Cd substituting for Al (CdAl) in CoCuAl2 (P4/mmm) (1 in every 16 substituted) was studied in DFT-PBE (remark: doubtful: the cells may be in different spin or electronic states, so their differences needn't come from the stated change), where its DOS near EF (about ±0.4 eV) equals 0.392 states/eV per atom, its spin polarization near EF equals 2.22 %, its total magnetization of the cell equals 3.584 Bohr magnetons and its highest spin moment of any atom equals 0.514 Bohr magnetons.
WAl12 (Im-3) was studied in DFT-PBE, where its DOS near EF (about ±0.4 eV) equals 0.334 states/eV per atom.
Within DFT-PBEsol, a neutral H interstitial defect (H_i) in hcp copper (periodic cell with 36 atoms) is found to have a DOS near EF (about ±0.4 eV) of 0.304 states/eV per atom.
Within DFT-r2SCAN, vanadium substituting for W (site 2 of 3) in TiW3Al2C2 (P3m1) (1 in every 12 substituted) is found to have a DOS near EF (about ±0.4 eV) of 0.431 states/eV per atom.
2H Cu3Al martensite was studied in DFT-r2SCAN, where its DOS near EF (about ±0.4 eV) equals 0.297 states/eV per atom.
Within DFT-PBE, W substituting for Zr (WZr) in ordered Hf0.5Zr0.5N (P4/mmm) (1 in every 8 substituted) (remark: doubtful) is found to have a DOS near EF (about ±0.4 eV) of 0.321 states/eV per atom.
Within DFT-PBEsol, TiRu2 (I4_1/amd) is found to have a DOS near EF (about ±0.4 eV) of 1.086 states/eV per atom.
Within DFT-PBE, a neutral missing Ta atom (VTa) in ZrTa4C5 (I4/m) (periodic cell with 30 atoms) is found to have a DOS near EF (about ±0.4 eV) of 0.250 states/eV per atom.
Hf substituting for Ti (HfTi) in TiNbO4 (I-4m2) (1 in every 5 substituted) was studied in AM05 (remark: doubtful), where its DOS near EF (about ±0.4 eV) equals 0.507 states/eV per atom.
CaPd5 (P6/mmm) was studied in DFT-r2SCAN, where its DOS near EF (about ±0.4 eV) equals 0.778 states/eV per atom.
molybdenum mononitride (P6_3/mmc) was studied in DFT-PBE, where its DOS near EF (about ±0.4 eV) equals 0.401 states/eV per atom.
In substituting for Zn (8-fold site) in V4Zn5 (I4/mmm) (20% In) was studied in DFT-r2SCAN (remark: doubtful: the average over energy may be far from the value at the Fermi level itself, and can even change the other way), where its DOS near EF (about ±0.4 eV) equals 0.561 states/eV per atom.
Within DFT-PBE, Ag3Pt (Pm-3m) is found to have a DOS near EF (about ±0.4 eV) of 0.297 states/eV per atom, a modulus of rigidity (Hill average) of 34.24 GPa, a modulus of elasticity (Hill average) of 93.44 GPa, an isotropic Poisson ratio (VRH) of 0.364, a longitudinal wave velocity of the polycrystalline aggregate of 3.588 km/s and a S-wave velocity of the polycrystalline material of 1.657 km/s.
Within MS2, Al2CS (R3m) is found to have a DOS near EF (about ±0.4 eV) of 0.091 states/eV per atom.
A neutral missing Al atom (VAl) (next to 2 N) in Ga2Al2N3P (Pmm2) (periodic cell with 32 atoms) was studied in DFT (LDA), where its DOS near EF (about ±0.4 eV) equals 0.123 states/eV per atom.
Cl substituting for S (ClS) (site 1 of 2) in 3R-niobium disulfide (R3m) (7.14% Cl doping) was studied in GFN1-xTB (tight binding), where its DOS near EF (about ±0.4 eV) equals 0.893 states/eV per atom.
Within TPSS, HfZr2N3 (P-3m1) is found to have a DOS near EF (about ±0.4 eV) of 0.300 states/eV per atom.
Within LAK, TiTaMo2Si8 (C222) is found to have a DOS near EF (about ±0.4 eV) of 0.325 states/eV per atom.
Within DFT (LDA), Au (Fm-3m) (remark: doubtful) is found to have a DOS near EF (about ±0.4 eV) of 0.258 states/eV per atom.
Li substituting for Ag (LiAg) (site 1 of 5) in Ag5CuSn2 (Pm) (1 in every 20 substituted) was studied in DFT-PBEsol, where its DOS near EF (about ±0.4 eV) equals 0.268 states/eV per atom.
O substituting for N (site 3 of 3) in Zr6CN5 (P2/m) (1 in 10) was studied in DFT-r2SCAN, where its DOS near EF (about ±0.4 eV) equals 0.300 states/eV per atom.
Within RPBE, HfNb3N4 (Pm-3m) is found to have a DOS near EF (about ±0.4 eV) of 0.498 states/eV per atom.
Within DFT (LDA), CoNiSi4 (Pmmn) is found to have a DOS near EF (about ±0.4 eV) of 0.207 states/eV per atom.
A neutral Mg vacancy in MgCu4Sn (F-43m) (24-atom cell) was studied in WC, where its DOS near EF (about ±0.4 eV) equals 0.327 states/eV per atom.
Within rSCAN, LiFeP (P4/nmm) is found to have a DOS near EF (about ±0.4 eV) of 0.536 states/eV per atom.
Sr substituting for Ba (SrBa) in Ba2LiOsO6 (Fm-3m) (25% Sr doping) was studied in DFT-PBE (remark: doubtful), where its DOS near EF (about ±0.4 eV) equals 0.384 states/eV per atom and its spin polarization near EF equals 28.99 %.
Nb3CP2 (R32) was studied in RPBE (remark: doubtful), where its DOS near EF (about ±0.4 eV) equals 0.606 states/eV per atom.
Neutral Te on the Pt site (TePt) in PtNiTe2 (R3m) (periodic cell with 28 atoms) was studied in PBE+D3(BJ), where its DOS near EF (about ±0.4 eV) equals 0.506 states/eV per atom.
Within BLYP, W substituting for Zr (WZr) in alpha-zirconium monosilicide (Pnma) (12.5% W doping) is found to have a DOS near EF (about ±0.4 eV) of 0.391 states/eV per atom.
Within DFT-PBEsol, a neutral Nb vacancy in TaNbRu6 (P4/mmm) (32-atom cell) is found to have a DOS near EF (about ±0.4 eV) of 1.172 states/eV per atom.
Within DFT-PBEsol, PtCdAl4 (C2/m) is found to have a DOS near EF (about ±0.4 eV) of 0.314 states/eV per atom.
Within DFT-PBE, Ta substituting for Hf (TaHf) in Cu3Au-type HfRh3 (1 in every 8 substituted) is found to have a DOS near EF (about ±0.4 eV) of 0.877 states/eV per atom.